Simulation summary

W4SeTe7 (P3m1), niobium substitutional on tungsten (Nb_W) (site 2 of 4), 1 in 12
functional: rVV10
lattice constant a: 3.577 Å
lattice constant c: 28.15 Å
mean distance from the doped site to its 6 nearest neighbours: 2.804 Å
change in volume per atom: 0.308 %

V3CrO8 (Cmmm)
functional: PBEsol
lattice constant a: 6.369 Å
lattice constant b: 6.394 Å
lattice constant c: 5.632 Å